Na2SO4-V, (001) surface plane, film thickness 9.3 Å; GGA-PBEsol; mean nearest-neighbour distance 1.728 angstrom; distance between the top and bottom atomic planes of the slab 7.867 angstrom; minimum interatomic distance 1.485 angstrom
CdO in Fm-3m, (110) surface plane, film thickness 9.9 Å; r²SCAN; calculated bandgap energy 0.00 eV; vs lab value: bulk CdO (Fm-3m): optical gap = 2.1 eV (mostly optical values, may exceed electronic gap)